Compound & Case & Functional & Remark & Adsorption energy relative to that on the clean surface (positive = destabilized) [eV] \\
\hline
MoBr4 adsorbed on Mo(110) precovered with 5.3 Br per nm² & 1.12 nm² cell & optB88-vdW//rev-vdW-DF2 & the same calculation in rev-vdW-DF2 missed its lab check on clean surfaces; it may split as it lands; an adsorbed state may be short-lived & 2.83 \\
CH2* on Ru(0001) at an EtCp precoverage of 1.9 nm⁻² & in-plane cell area 1.59 nm² & optB88-vdW//rev-vdW-DF2 & the same calculation in rev-vdW-DF2 missed its lab check on clean surfaces; the clean surface's cell may differ in width & 0.09 \\